DFT results

We ran r²SCAN+SOC on N substituting for C (site 6 of 7) in Hf2Ta3Nb2C7 (space group I4mm) (7.14% N) and found that its density of states within about 0.4 eV of the Fermi energy is 0.284 states/eV per atom.

We ran r²SCAN+rVV10 on Re substituting for Mn in LaMn2GeSi (space group I4mm) (1 in 10) and found that its density of states within about 0.4 eV of the Fermi energy is 0.554 states/eV per atom, its spin polarisation of the electronic states near the Fermi level is -27.88 %, its net spin magnetic moment per cell is 33.97 μ_B and its largest local magnetic moment (spin contribution) is 3.879 μ_B.

When Y at the Ta position in L12 TaRh₃ (1 in 8) is calculated with HISS, the density of states within about 0.4 eV of the Fermi energy is 0.347 states/eV per atom.

When Ge at the Ga position (site 1 of 2) in Mn₅ZnGa₄ (space group No. 123) (5% Ge) is calculated with DFT-LDA, the density of states within about 0.4 eV of the Fermi energy is 0.650 states/eV per atom, the spin polarisation of the electronic states near the Fermi level is -23.84 %, the net spin magnetic moment per cell is 58.1 μ_B and the largest local magnetic moment (spin contribution) is 2.377 μ_B.

When Hf₃GaC₂ (space group No. 194) is calculated with r2SCAN meta-GGA, the density of states within about 0.4 eV of the Fermi energy is 0.217 states/eV per atom.

We ran r2SCAN meta-GGA on Ge at the Al position in Zr₂VAl₃ (space group No. 166) (1 in 12) and found that its density of states within about 0.4 eV of the Fermi energy is 0.813 states/eV per atom.

We ran DFT-LDA on Au at the Pd position (4-fold site) in Pd₂Si (space group No. 157) (1 in 18) and found that its density of states within about 0.4 eV of the Fermi energy is 0.184 states/eV per atom.

When ordered SnS₁.₅Te₀.₅ (space group No. 26) is calculated with DFT-LDA, the density of states within about 0.4 eV of the Fermi energy is 0.160 states/eV per atom.